DFT results

Compound & Space group & Case & Functional & Result \\
\hline
SiV₅ & Cmmm, No. 65 & - & HSE & near-Fermi-level density of states (DOS, window half-width ≈ 0.2 eV) 0.501 states/eV per atom \\
AlAsGa₃Sb₃ & P3m1, No. 156 & -1% uniaxial strain along [11-20] & r²SCAN & near-Fermi-level density of states (DOS, window half-width ≈ 0.2 eV) 0.026 states/eV per atom; strain energy Es 0.780 meV per atom; uniaxial stress (+ tensile, − compressive) -0.928 GPa \\
AgCuInPd & P4mm, No. 99 & on the lattice of PdAuAgCu & MS-PBEl & near-Fermi-level density of states (DOS, window half-width ≈ 0.2 eV) 0.364 states/eV per atom \\
LiRu₂W & Fm3̄m, No. 225 & - & HSE & near-Fermi-level density of states (DOS, window half-width ≈ 0.2 eV) 0.574 states/eV per atom; average band velocity magnitude at EF 4.849 10⁵ m/s \\